First-principles data

Crystal & Space group & System & Method & Remark & Lowest ω_opt(Γ) (< 0 if imaginary) [cm⁻¹] \\
\hline
Fe2IrNi2 & R-3m & - & MACE-MPA-0 (machine-learned potential) & not the ground state & 50.91 \\
B31 nickel monosilicide & - & -1.2% strain applied along the [001] axis & r²SCAN & - & 159.4 \\
NiFe7B4 & Cmm2 & - & PET-OMat-S (machine-learned potential) & - & 94.15 \\
GeSnSe4 & - & sheet, +0.8% biaxial strain in its plane & DFT-LDA & - & 64.24 \\